- V4Fe4BiSb3 (No. 215): GGA-PBEsol mean atomic volume 15.9 Å3/atom
- Li4PH(001) slab (No. 88), slab thickness = 9.0 Å: MS2 theoretical bandgap energy 1.77 eV
- LuBi2O4Cl (No. 123), Br on the Cl site (Br_Cl), 1 out of 4: GGA-PBE substitution energy E_sub 0.30 eV
- MgCdZnO3 (No. 156), neutral Cd monovacancy (V_Cd), 24-atom supercell, elemental reference states: MACE-MPA-0 (machine-learned potential) E_form 2.67 eV